Simulation summary

monoclinic SO₃ (P2₁/c), Pd replacing S (Pd_S), 1 of 8 replaced
functional: DD-r2SCANH
remark: doubtful
computed widest gap near the Fermi level: 4.453 eV

tetragonal NbAu₂Ag (P4/mmm)
functional: DFT (r2SCAN)
lattice constant a: 2.900 Å
lattice constant c: 8.259 Å
density: 14.22 g/cm³
mean distance to the nearest neighbour: 2.888 Å
shortest distance between two atoms: 2.884 Å